Computed values

[MGGAC] MgMnSi (P4/nmm, #129): average DOS within approximately ±0.4 eV of the Fermi level = 0.482 states/eV per atom, degree of spin polarisation around E_F = -18.77 %, maximum local spin moment = 2.584 μ_B
[MS-PBEl] TiCo₂NiSi₅ (P3m1, #156): average DOS within approximately ±0.4 eV of the Fermi level = 0.397 states/eV per atom
[r2SCAN] LuCoH3 (Cmcm), neutral Co vacancy, 30-atom cell: average DOS within approximately ±0.4 eV of the Fermi level = 0.172 states/eV per atom, degree of spin polarisation around E_F = 33.58 %, total magnetic moment per cell = 5.068 μ_B, maximum local spin moment = 1.201 μ_B
[r²SCAN+D3(BJ)] Cu₃Si (tricopper silicide) (Pmmn, #59): average DOS within approximately ±0.4 eV of the Fermi level = 0.254 states/eV per atom